Computed values

Ni3Si2 in Pmma, No. 51
functional: r²SCAN
mean atomic volume: 11.5 Å³/atom

K3SnBS5 in P-1, No. 2
functional: r2SCAN+rVV10
computed VBM–CBM gap: 2.88 eV

RbTaO3 in Pm-3m, No. 221
functional: HSEsol
net spin moment: 0.00 μB/atom

AcCuAs2 in P21/m, No. 11, (101) surface plane
functional: r2SCAN+rVV10
γ_surf: 1.01 J m-2